GaNi8Pt2 (No. 12), (110) facet, 3.5 Å film; r²SCAN; magnetization M 0.62 μ_B/atom
Al2C2MnMo3 (No. 156), (11-20) facet, 5.9 Å film; HSE; magnetization M 0.38 μ_B/atom